Calculated properties

At the r2SCAN meta-GGA level, trigonal tantalum vanadium carbide Ta₂VC₃ (space group P3̄m1) shows a volume of 10.5 Å³ per atom.